First-principles data

interfacial diffusion of Sn at the Rh(111)/α-quartz SiO₂(0001) coincidence interface with O termination, 13:4 coincidence cell, rotation angle 13.9°, SiO₂ strained by -1.5% and -1.5% | DFT-r2SCAN (remark: this method missed its lab check; an idealized interface) | relative stability of substitutional Sn (energy above the lowest-energy Sn state there) 0.00 eV | E(Sn_Rh + V_Rh pair) − E(most stable Sn state there) 0.29 eV